Calculated properties

PBE gives rock salt CaSe [Fm-3m, No. 225] a hole eff. mass (directional harmonic avg.) of 0.401 mₑ.
rev-vdW-DF2 gives Pb2Cd3S4Se [Imm2, No. 44] (biaxial ε_∥ = +0.75%, (001) plane) a hole eff. mass (directional harmonic avg.) of 0.892 mₑ.
PBE gives orthorhombic Cu2MnGeS4 (+4.5% shear, axes [001] and [100]) (remark: doubtful: the gap is so narrow that the bands may be inverted) a hole eff. mass (directional harmonic avg.) of 0.329 mₑ.
LDA gives yttrium indium nitride (YInN2) [P-4m2, No. 115] a hole eff. mass (directional harmonic avg.) of 0.986 mₑ.
PBE gives aluminum arsenide (AlAs) (uniaxial strain ε = +0.75% along [111]) a hole eff. mass (directional harmonic avg.) of 0.224 mₑ, an energy relative to the unstrained structure of 0.493 meV/atom and an axial stress under uniaxial loading (tensile positive) of 0.910 GPa.
SCAN gives NaAlTe2 [I4/mcm] (+4.5% uniaxial strain along [100]) (remark: doubtful) a hole eff. mass (directional harmonic avg.) of 0.724 mₑ.
GFN1-xTB (tight binding) gives Mo2SSe3 [P-3m1] (+1.5% biaxial strain in the (0001) plane) (remark: doubtful: it relaxed to a cell whose proportions differ from the given one's by over 8%) a hole eff. mass (directional harmonic avg.) of 1.113 mₑ, an energy relative to the unstrained structure of 4.365 meV/atom and an average in-plane stress (tensile positive) of 2.306 GPa.
r²SCAN gives NaBa2LaTi4O12 [P4/mmm] (remark: doubtful) a hole eff. mass (directional harmonic avg.) of 2.144 mₑ.
PBEsol gives ordered Na0.5Li0.5MnO2 [P2, No. 3] (uniaxial strain ε = -2% along [001]) a hole eff. mass (directional harmonic avg.) of 0.918 mₑ, a largest local spin magnetic moment μ_spin of 2.983 Bohr magnetons, an energy relative to the unstrained structure of 2.355 meV/atom and an axial stress under uniaxial loading (tensile positive) of -3.822 GPa.
r²SCAN predicts that ordered Sc1.5Al1.5YN4 [Cm, No. 8] (biaxial ε_∥ = -1.6%, (010) plane) has a hole eff. mass (directional harmonic avg.) of 0.658 mₑ, an energy relative to the unstrained structure of 6.764 meV/atom and an average in-plane stress (tensile positive) of -5.942 GPa.
r²SCAN gives magnesium zinc cadmium oxide (Mg4ZnCdO6) [Pm, No. 6] (biaxial ε_∥ = +1%, (001) plane) (remark: doubtful) a hole eff. mass (directional harmonic avg.) of 1.675 mₑ.
PBE predicts that YAlTaNbO8 [P2, No. 3] (uniaxial strain ε = +2% along [010]) has a hole eff. mass (directional harmonic avg.) of 1.797 mₑ, an energy relative to the unstrained structure of 1.791 meV/atom and an axial stress under uniaxial loading (tensile positive) of 2.576 GPa.
LDA predicts that HgZn2S2Se [P3m1, No. 156] has a hole eff. mass (directional harmonic avg.) of 0.168 mₑ, a Hill shear modulus of 25.94 GPa, a Hill Young's modulus E_H of 69.54 GPa, a c11 of 110.1 GPa and a c12 of 52.26 GPa.
PBEsol gives InGaP2 [Cm] (at 1 GPa) a hole eff. mass (directional harmonic avg.) of 0.177 mₑ.
PBEsol predicts that nickel tantalum oxide (NiTa2O6) [P-1, No. 2] (biaxial ε_∥ = -2%, (001) plane) (remark: doubtful) has a hole eff. mass (directional harmonic avg.) of 4.565 mₑ.
r²SCAN predicts that a sheet of CuF2 (-1.2% biaxial strain in its plane) has a hole eff. mass (directional harmonic avg.) of 3.026 mₑ, a largest local spin magnetic moment μ_spin of 0.756 Bohr magnetons, an energy relative to the unstrained structure of 2.422 meV/atom and an average in-plane stress (tensile positive) of -0.698 N/m.
PBE predicts that H2SnMoO6 [R-3, No. 148] has a hole eff. mass (directional harmonic avg.) of 1.124 mₑ.
GLLB-SC predicts that zinc gallium aluminum oxide (ZnGaAlO4) [Imma, No. 74] (biaxial ε_∥ = +2.4%, (001) plane) (remark: doubtful) has a hole eff. mass (directional harmonic avg.) of 1.646 mₑ.
SCAN gives LiGe2N3 [Cmc21, No. 36] (in the LiSi2N3 lattice) a hole eff. mass (directional harmonic avg.) of 0.688 mₑ.
WC gives CsTlAs2F12 [P-1, No. 2] (remark: doubtful) a hole eff. mass (directional harmonic avg.) of 7.629 mₑ.
PBEsol gives cesium bromide (CsBr) [Pm-3m, No. 221] (in the TlBr lattice) a hole eff. mass (directional harmonic avg.) of 0.701 mₑ, a Hill shear modulus of 23.05 GPa, a Hill Young's modulus E_H of 60.05 GPa, a c11 of 68.13 GPa and a c12 of 42.02 GPa. Experiment gives unstrained CsBr (CsCl structure, Pm-3m) a Young's modulus of 22.39 GPa (polycrystal, 298 K, Voigt-Reuss-Hill average of single-crystal constants, from single-crystal elastic constants). Experiment gives unstrained CsBr (cubic, Pm-3m) a shear modulus of 8.8 GPa (293 K, polycrystal average from single-crystal data).
SCAN predicts that ordered LiTa0.5Nb0.5O3 [C2, No. 5] (+2% biaxial (100) strain at constant perpendicular cell length) has a hole eff. mass (directional harmonic avg.) of 1.609 mₑ.
PBEsol gives magnesium zinc cadmium selenide (MgZn4CdSe6) [C2, No. 5] a hole eff. mass (directional harmonic avg.) of 0.249 mₑ.
PBE+D3(BJ) predicts that ordered SnSe0.75S1.25 [Cm, No. 8] (remark: doubtful) has a hole eff. mass (directional harmonic avg.) of 1.054 mₑ.
GLLB-SC gives BiScAl2O6 [I-42m] (at 16 GPa) (remark: doubtful) a hole eff. mass (directional harmonic avg.) of 0.861 mₑ.
PBE gives potassium silver antimonide (K2AgSb) [Cmcm, No. 63] a hole eff. mass (directional harmonic avg.) of 1.326 mₑ.
PBEsol gives yttrium niobium oxide (YNbO4) [P-4m2, No. 115] (at a pressure of 4 GPa) a hole eff. mass (directional harmonic avg.) of 1.384 mₑ.
r²SCAN gives a 2D form of ordered InSe0.5S0.5 a hole eff. mass (directional harmonic avg.) of 3.620 mₑ.
PBEsol gives silver copper oxide (AgCu3O2) [R-3m, No. 166] a hole eff. mass (directional harmonic avg.) of 0.479 mₑ, a Hill shear modulus of 10.69 GPa, a Hill Young's modulus E_H of 30.83 GPa, a c11 of 108.7 GPa and a c12 of 69.50 GPa.
rSCAN predicts that ordered W0.25Mo0.75S2 [Pmm2, No. 25] (+3% biaxial (010) strain at constant perpendicular cell length) has a hole eff. mass (directional harmonic avg.) of 0.665 mₑ.
r2SCAN+D4 gives ordered AlSe0.5S0.5 [P-6m2, No. 187] (+4.5% biaxial (0001) strain at constant perpendicular cell length) a hole eff. mass (directional harmonic avg.) of 0.602 mₑ.
r²SCAN gives cubic SrTiO3 [Pm-3m] (+2% uniaxial strain along [001]) (remark: doubtful) a hole eff. mass (directional harmonic avg.) of 1.177 mₑ.